Q: What does r2SCAN-D4/SMD//B3LYP-D4 with 12 explicit outer waters give for the acid dissociation equilibrium [Ga(C2H3N3)2(H2O)4]³⁺ ⇌ [Ga(C2H3N3)2(OH)(H2O)3]²⁺ + H⁺ in water (ligand, in any protonation state: 1,2,4-triazole) (remark: the same calculation in ωB97M-V/SMD missed its lab check; the method's mean absolute error on like measurements is 2.6 log units; a structure keeps a stray imaginary mode)?
A: The pKa at 25 °C is -1.2.

Q: What does rev-vdW-DF2 give for SiH3* on CoSi2(111) (Si-terminated) with 5.4 Co per nm² pre-adsorbed (slab cell with a surface area of 1.12 nm²) (remark: this method missed its lab check on clean surfaces)?
A: The formation energy (against SiH4(g) and H2(g)) is -2.43 eV and the change in adsorption energy from the clean surface (positive if weaker) is -1.55 eV.

Q: What does LDA on r2SCAN+rVV10 geometries give for an orthorhombic (Pca2_1) ZrO2(001) ferroelectric capacitor with Ti-terminated TiN(111) electrodes at zero bias (8 cation planes thick, rock-salt TiN strained to fit the film, abrupt single-domain model, polarization counted from cubic fluorite, with 1/2 N added for each outermost cation at its top interface, polarized toward the top interface) (remark: not checked against measurements)?
A: The out-of-plane electric field in the film (negative if it opposes the polarization) is -2.1 MV/cm.

Q: What does RPBE give for ordered Ge-for-Ru substitution (1 per 16 Ru sites) in ruthenium metal (space group P6_3/mmc) (modeled as electrically neutral Ru15Ge in a P-6m2 cell)?
A: The mean lattice constant a (of the host's cell) is 2.740 Å and the mean lattice constant c (of the host's cell) is 4.320 Å.

Q: What does DFT (r2SCAN) give for tetragonal titanium aluminide (space group P4/mmm) (L1₀, equal biaxial tensile strain in (100), normal direction relaxed) (remark: run without spin, though a magnetic state lies lower at the highest stress)?
A: The strain energy (at 0.8% biaxial strain) is 1.2 meV/atom, the strain energy (at 2% biaxial strain) is 6.9 meV/atom, the strain energy (at 4% biaxial strain) is 24.8 meV/atom, the strain energy (at 6% biaxial strain) is 52.1 meV/atom, the strain energy (at 8% biaxial strain) is 86.8 meV/atom and the strain energy (at 9% biaxial strain) is 105.9 meV/atom.

Q: What does LAK on r2SCAN geometries give for an O atom (bonded to 1 In and 3 Zn; to 1 In and 2 Zn without the defect; 3.52 Å from the defect) at interstitial H (charge -1; as a hydroxyl; nearest metals Zn at 2.2 Å, Zn at 2.4 Å, Zn at 2.5 Å, Zn at 2.5 Å and Zn at 2.6 Å) in amorphous InZnO_x (In/Zn = 1/3) (remark: such values missed their lab check; a learned potential made the glass; it may ionize in a larger cell; metals trap two of the electrons, and in HSE06 such forms are almost never as stable as charge +1)?
A: The quadrupole coupling C_Q of ¹⁷O is -2.43 MHz.

Q: What does RPBE give for Au self-diffusion along the Σ5 (001) twist grain boundary in fcc Au (remark: the same calculation in r2SCAN missed its lab check; may depend on the cell's width)?
A: The formation energy of the Au self-interstitial is 0.45 eV.

Task: estimate the DFT (r2SCAN) result for the (11-20) surface of SiO2 (space group P3121) (α-quartz structure, 17.2 Å slab, relaxed in the 1×1 cell, a corrugated cut whose sides interlock by 1.41 Å, with O outermost on both sides) (remark: may depend on the slab's thickness; the slab may have begun to change phase, so it may depend on the thickness; the clean faces are a reconstruction, which may need heat to form; may be a surface state).
Answer: depth of the highest filled level below the vacuum level (the lower of its 2 distinct values) 7.92 eV and depth of the highest filled level below the vacuum level (the higher of its 2 distinct values) 8.28 eV

Q: What does TASK on r2SCAN geometries give for Hf_Mg-doped MgZnO2 (Pmc21) at 6.25% site fraction, 1.3×10²¹ Hf/cm³ (long-range-ordered alloy, regularly spaced neutral dopants, constrained to the pristine r2SCAN cell, no SO coupling) (remark: not checked against measurements)?
A: The shift of the valence band edge on doping (aligned at the host's cores) is -0.075 eV, the spectral weight kept by the valence band edge is 89 %, the share of the valence band edge on Hf is 0.2 %, the shift of the conduction band edge on doping (aligned at the host's cores) is -0.283 eV, the spectral weight kept by the conduction band edge is 99 % and the share of the conduction band edge on Hf is 2.3 %.

Q: What does r2SCAN+rVV10 give for the reaction Si-Si + NH3 → Si-NH2 + H-Si of one molecule with one Si-Si bond in Si-rich a-SiN:H with 13 at.% H (Si52N56H16 model) (at a 2.34 Å bond chosen as representative, where the Si under attack is bound to 3 N and 1 Si and the departing Si to 2 N and 2 Si, the latter's back bonds at 98°, 118° and 121° to the bond) (remark: this method missed its lab check on reaction energies; the glass is a bond-switching model; other bonds change too)?
A: The reaction energy (from the free gas and the empty glass, negative if favourable) is 1.07 eV.

Q: What does PBE0-D3(BJ) on r2SCAN+rVV10 geometries give for the reaction Si-O + HF → Si-F + H-O of one molecule with one Si-O bond in a-Y2Si2O7 (lowest located in a site search for this bond type) (remark: the same calculation in r2SCAN+rVV10 missed its lab check on reaction energies; a learned potential made the glass; the search is unsure in glasses with a metal)?
A: The reaction energy (from the free gas and the empty glass, negative if favourable) is -1.30 eV.

Q: What does r2SCAN+rVV10 give for ZrO2 (orthorhombic, Pca21, polar) with 3.12% of the anions replaced by N and 3.12% by Cl (variable-cell relaxation to zero stress, Zr32O60N2Cl2 supercell)?
A: The effective coordination number of Zr is 6.6, the mean bond length of Zr is 2.154 Å, the effective coordination number of O is 3.4, the mean bond length of O is 2.152 Å, the effective coordination number of N is 3.8 and the mean bond length of N is 2.119 Å.

Task: estimate the rev-vdW-DF2 result for H adsorbed as a single atom on RhAl(110) with Al/Rh termination and 5.9 Al(CH3) units per nm² preadsorbed (slab cell with a surface area of 1.01 nm²).
Answer: net Bader charge on the adsorbate -0.28 e, work function change on adsorption -0.08 eV and highest harmonic wavenumber of the adsorbate 1072 cm-1

Task: estimate the RPBE on r2SCAN+rVV10 geometries result for a short-circuited Mo(110)/HfO2(001)/Mo(110) capacitor with a polar Pca2_1 film (8 cation planes thick, bcc Mo strained to fit the film, abrupt single-domain model, polarization counted from cubic fluorite, with 1/2 O removed for each outermost cation at its top interface, polarized toward the top interface) (remark: the same calculation in HSE06 missed its lab check).
Answer: electron barrier (interface that the polarization points away from) 1.62 eV, electron barrier (interface that the polarization points toward) 0.92 eV, hole barrier (interface that the polarization points away from) 2.90 eV and hole barrier (interface that the polarization points toward) 3.61 eV

Q: What does ωB97M-V/SMD//B3LYP-D4 give for HF2⁻-induced splitting of SnF3-OSn(OH)3 (SnO2 model cluster) at its Sn–O bond under aqueous conditions (3 extra explicit H2O, [etchant] = 1 M, incoming ligand coordinates to the metal first) (remark: this method missed its lab check; includes the metal's uptake of water; the metal may hold too few waters; forms with a further bridge, which can be much lower, were left out)?
A: The Gibbs energy of the product complex relative to the separated reactants (25 °C) is -207.3 kJ/mol.

Task: estimate the rev-vdW-DF2 with HSE06 band edges result for the point defect Bi_Te in alpha-antimony tritelluride (6c Wyckoff site, 3 Sb neighbors at an average of 3.00 Å, chemical potentials referenced to the elemental phases (Δμ_i = 0)) (remark: an unsure finite-size correction; not checked against measurements).
Answer: formation energy with Fermi level in mid gap 0.17 eV and most stable charge with Fermi level in mid gap -1 e